non-crystalline InGaZnO4 formed by cooling at 270 kelvin per picosecond, In atom (with a share of the trapped electrons; neighbours O at 2.22, 2.32 and 2.34 Å; nearest metal Zn at 2.77 Å; 4.44 Å from the defect) at interstitial H (charge -1; as a hydroxyl; nearest metals Ga at 2.4 Å, In at 2.5 Å, Zn at 2.5 Å, In at 2.8 Å and In at 2.8 Å) by HSE06 ΔSCF on r2SCAN geometries (remark: not checked against measurements; a learned potential made the glass; metals trap two of the electrons, and in HSE06 such forms are almost never as stable as charge +1; includes a lasting rearrangement of the glass; without the cell's charged background, about 0.2 eV higher per unit of positive charge) -> core-level In 3d binding-energy shift (relative to its element's mean in the defect-free film) -0.25 eV
monoclinic Ga2O3, As at the O position, on the O site with 3 Ga neighbours at a mean 1.91 Å, net spin 1 μB at charge 0 and 0 μB at charge -1 by HISS (remark: one charge is never the lowest (negative U); such values missed their lab check) -> vertical emission energy if radiative (electron capture at charge 0) 0.58 eV, vertical photoionization energy (electron release from charge -1) 2.95 eV
alpha-quartz SiO2 in #154, complex formed by As at the Si position and interstitial F, charge +1, spin 1/2, about C1 symmetry, nucleus: Si with 4 O at 1.59 to 1.65 Å, 2.88 Å from the atom with the most spin by r2SCAN on HSE06 geometries -> net spin on the atom (in its Voronoi cell) 0.000 electrons
beta-Si3N4, S at the N position, 2c (on the threefold axis) N site, charge +1, no free-carrier scattering, 1e20 defects/cm³, averaged over directions by HSE06 (partly with r2SCAN force constants) + T-matrix and Boltzmann transport (remark: the same calculation in r2SCAN missed its lab check on dopants that give free carriers; the defect's scattering is probably a little low; this method makes the pure crystal's conductivity far too high) -> lattice thermal conductivity at 200 K 190 W/(m K), lattice thermal conductivity at 400 K 91.8 W/(m K), lattice thermal conductivity at 600 K 61.4 W/(m K)
single Cu adatom on Ru(0001) with 0.25 ML Mg substituted into the top layer by RPBE (remark: not checked against measurements; the added element's arrangement is assumed) -> hopping diffusion barrier in the easiest direction 0.546 eV
Si(111) covered by 1 ML H (one per top Si atom), etch step (*Si)GeH(OH)2 + HF(g) → *SiH + GeHF(OH)2(g) (HF breaking the last Ge-Si back bond), 1.15 nm² cell by r2SCAN+rVV10 -> zero-point correction to the activation barrier (from the adsorbed state) -0.15 eV, zero-point correction to the transition-state energy (relative to the separated reactants) -0.05 eV, zero-point correction to the adsorption energy before reaction 0.1 eV, zero-point correction to the reaction energy (from the separated reactants to the separated products) 0.00 eV
Ir2P in Fm-3m by r2SCAN (remark: the lattice has imaginary phonons at 295 K in one or more functionals) -> lattice constant a 5.5482 Å [measured: a = 5.535 Å (antifluorite)]
HfO2 in #29, C at the O position, charge -1, spin 1/2, on the O site with 4 Hf at a mean 2.18 Å, about C1 symmetry, nucleus: Hf with 6 O at 2.05 to 2.26 Å and 1 C at 2.13 Å, 2.13 Å from the atom with the most spin by PBEsol on HSE06 geometries (remark: the electron may be partly the host's own; the isotropic part lacks core polarization) -> isotropic ¹⁷⁷Hf hyperfine coupling a 9.88 MHz, axial ¹⁷⁷Hf hyperfine coupling b (A∥ = a + 2b) 3.00 MHz
the aqueous conversion of [NiCl2(OH)(H2O)3]⁻ (octahedral, triplet) to [NiCl2(OH)(H2O)2]⁻ (square pyramidal, triplet), balanced by liquid water by r2SCAN-D4/SMD//B3LYP-D4 with no outer waters (remark: not checked against measurements) -> standard Gibbs energy change at 25 °C 6.7 kJ/mol
surface reaction C2H6_ads → C2H5_ads + H_ads on single-crystal Mo(321) by rev-vdW-DF2 (remark: this method missed its lab check) -> activation barrier from the adsorbed reactant 0.48 eV, energy of the transition state relative to the gas-phase reactant 0.10 eV
bare alpha-Al2O3 (0001), C atom (bonded to H and 2 C) of intact adsorbed acetylacetone (enol), coverage 0.73 per nm² by r2SCAN ΔSCF on r2SCAN+rVV10 geometries (remark: not checked against measurements; at best metastable, as a reacted form is lower) -> initial-state part of the C 1s shift (relative to C bonded to H and 2 C in gaseous Hacac) 1.53 eV